DFT results

[MACE-MPA-0 (machine-learned potential)] ordered Sn0.1Ge0.6Si0.3 (Cm, No. 8): lowest optical phonon frequency at Γ (imaginary shown as negative) = 66.34 cm⁻¹
[MACE-MPA-0 (machine-learned potential)] InMn6GeC2 (P4/mmm, No. 123): lowest optical phonon frequency at Γ (imaginary shown as negative) = 99.23 cm⁻¹
[SevenNet-l3i5+D3(BJ) (machine-learned potential)] MoWS2Se2 (P3m1, No. 156), +1.2% biaxial strain parallel to (0001): lowest optical phonon frequency at Γ (imaginary shown as negative) = 17.10 cm⁻¹
[GGA-PBE] ScAlN2 (P4/mmm), at 3 GPa: lowest optical phonon frequency at Γ (imaginary shown as negative) = 162.5 cm⁻¹
[PET-OMat-S (machine-learned potential)] ordered BeSe0.75S0.25 (P-43m, No. 215): lowest optical phonon frequency at Γ (imaginary shown as negative) = 142.4 cm⁻¹
[SevenNet-l3i5 (machine-learned potential)] WSeTe, freestanding sheet, in-plane strain: +2.4%, biaxial: lowest optical phonon frequency at Γ (imaginary shown as negative) = 95.22 cm⁻¹
[GGA-PBE] HfTiCN (P4/mmm, No. 123), +1.5% biaxial strain parallel to (001): lowest optical phonon frequency at Γ (imaginary shown as negative) = 212.4 cm⁻¹
[GGA-PBE] hcp Mg (P63/mmc), at 8 GPa: lowest optical phonon frequency at Γ (imaginary shown as negative) = 159.6 cm⁻¹
[GGA-PBEsol] Nb2ZrBa3O9 (P-3m1, No. 164): lowest optical phonon frequency at Γ (imaginary shown as negative) = 94.67 cm⁻¹
[GGA-PBEsol] InGaN2 (P-4m2), -3% biaxial strain in the (001) plane: lowest optical phonon frequency at Γ (imaginary shown as negative) = 138.5 cm⁻¹
[DFT-LDA] L12 TiPt3 (Pm-3m): lowest optical phonon frequency at Γ (imaginary shown as negative) = 108.3 cm⁻¹
[PET-OMat-S (machine-learned potential)] VMoN2 (R-3m): lowest optical phonon frequency at Γ (imaginary shown as negative) = 98.15 cm⁻¹
[PBE+D3(BJ)] ordered AlSe0.75S0.25 (P3m1, No. 156), +0.8% biaxial strain parallel to (0001): lowest optical phonon frequency at Γ (imaginary shown as negative) = 23.35 cm⁻¹, ε_∞ (isotropic average) = 6.563, directionally averaged long-wavelength refractive index = 2.562, extraordinary minus ordinary refractive index = -0.307
[PET-OMat-S (machine-learned potential)] HfWVC3 (P3m1): lowest optical phonon frequency at Γ (imaginary shown as negative) = 94.13 cm⁻¹
[PBE+D3(BJ)] trigonal Se (P3221), +4.5% shear strain between [1-100] and [0001]: lowest optical phonon frequency at Γ (imaginary shown as negative) = 123.3 cm⁻¹
[Stillinger-Weber (force field)] Zn5Hg2SeTe6 (Imm2): lowest optical phonon frequency at Γ (imaginary shown as negative) = 29.84 cm⁻¹
[GGA-PBEsol] CsCl-type AgLi (Pm-3m, No. 221), -2% uniaxial deformation along [110]: lowest optical phonon frequency at Γ (imaginary shown as negative) = 330.7 cm⁻¹
[DFT-LDA] SnGeO2 (P4/nmm), +1.5% biaxial strain in the (001) plane: lowest optical phonon frequency at Γ (imaginary shown as negative) = -42.38 cm⁻¹
[MACE-MPA-0 (machine-learned potential)] ordered ZnSe0.5Te0.5 (R3m, No. 160): lowest optical phonon frequency at Γ (imaginary shown as negative) = 44.63 cm⁻¹
[EAM (force field)] Ag3Al (Pm-3m, No. 221): lowest optical phonon frequency at Γ (imaginary shown as negative) = 107.4 cm⁻¹
[r²SCAN] cubic K3Sb, under 3 GPa: lowest optical phonon frequency at Γ (imaginary shown as negative) = 85.78 cm⁻¹
[rev-vdW-DF2] 1T-TiSe2 (P-3m1), at 3 GPa: lowest optical phonon frequency at Γ (imaginary shown as negative) = 143.4 cm⁻¹
[MACE-MPA-0 (machine-learned potential)] Ta2Ag (P-3m1): lowest optical phonon frequency at Γ (imaginary shown as negative) = 44.40 cm⁻¹
[GGA-PBEsol] GaIn2AlAs4 (P-42m, No. 111), uniaxially strained by +1.6% along [001], zero transverse strain: lowest optical phonon frequency at Γ (imaginary shown as negative) = 50.10 cm⁻¹
[GGA-PBE] Al2NP (P3m1), +1.2% uniaxial strain along [1-100] (remark: doubtful: the k-mesh, or the interpolation on it, may be too coarse): lowest optical phonon frequency at Γ (imaginary shown as negative) = 146.9 cm⁻¹
[PBE+D3(BJ)] SnZnO2 (P4mm, No. 99): lowest optical phonon frequency at Γ (imaginary shown as negative) = 145.0 cm⁻¹
[PBE+D3(BJ)] HfPtS4 (P2/m): lowest optical phonon frequency at Γ (imaginary shown as negative) = -83.97 cm⁻¹
[GFN1-xTB (tight binding)] SiSn (R-3m), +1% biaxial strain in the (11-20) plane: lowest optical phonon frequency at Γ (imaginary shown as negative) = 39.18 cm⁻¹
[PET-MAD-S 1.6 (machine-learned potential)] HgZnTe2 (R3m), on the lattice of CdZnTe2: lowest optical phonon frequency at Γ (imaginary shown as negative) = 31.75 cm⁻¹
[GGA-PBE] CaAgAs (P-62m), -0.8% biaxial strain in the (0001) plane: lowest optical phonon frequency at Γ (imaginary shown as negative) = 72.82 cm⁻¹
[r2SCAN+D3(BJ)] HgCl (I4/mmm): lowest optical phonon frequency at Γ (imaginary shown as negative) = 40.57 cm⁻¹
[PET-MAD-S 1.6 (machine-learned potential)] B2 ScMg (Pm-3m, No. 221), +2% uniaxial deformation along [110]: lowest optical phonon frequency at Γ (imaginary shown as negative) = 264.8 cm⁻¹